Simulation summary

gas-phase reaction YCp2Me → YCp2 + Me by a collision-limit estimate on ωB97M(2)//PBE0-D3(BJ) (remark: not checked against measurements) -> common logarithm of an upper bound on the high-pressure-limit rate constant in s⁻¹ at 200 °C -13.8, common logarithm of an upper bound on the high-pressure-limit rate constant in s⁻¹ at 300 °C -8.3, common logarithm of an upper bound on the high-pressure-limit rate constant in s⁻¹ at 400 °C -4.4